- U2O2Te (No. 139), neutral missing U atom (VU), 25-atom supercell: r2SCAN total magnetization of the cell 24 μ_B, largest atomic spin magnetic moment 2.504 μ_B
- Sc2PBi (R-3m), (11-20) surface, 3.8 Å film: PBEsol IP 4.65 eV
- MgLaSn(100) surface (No. 129), 9.2 Å thick layer: HISS (remark: doubtful: it includes the strain energy of another functional's geometry) γ_surf 1.00 J/m²
- zinc-blende ZnSe, Ge-on-Se substitution (GeSe), on 1 of 16 sublattice sites: MACE-MPA-0+D3(BJ) (machine-learned potential) ΔE_sub 3.16 eV
- SrBe2PAs(100) surface (No. 107), 7.4 Å thick layer: PBEsol (remark: doubtful: the cells may differ in a second way, such as a distortion that only some of them made, so their differences needn't come from the stated change) IP 4.39 eV
- titanium disilicide (No. 11): HSE06 computed band gap E_g 0.00 eV; vs experiment: TiSi2 (face-centred orthorhombic, Fddd): band gap 0 eV (a metal, no gap)
- RhAsP(100) surface (No. 4), 16.2 Å thick layer: HSE06 (remark: doubtful) computed E_g (direct) 0.528 eV
- ordered MgSe0.5Te0.5(11-20) surface (No. 160), 15.3 Å thick layer: PBEsol computed E_g (direct) 2.126 eV
- Pd7In(100) surface (No. 139), 9.8 Å thick layer: HSE06 computed band gap E_g 0.00 eV
- IrCo2Ni (No. 123): OFR2 (remark: doubtful: it includes the strain energy of another functional's geometry) formation energy 0.03 eV per atom
- SrMnNiAs2(100) surface (No. 119), 8.0 Å thick layer: r2SCAN total magnetic moment per atom 0.62 μ_B/atom
- Al6NAsSb4 (No. 5): PBEsol bulk elastic modulus 68 GPa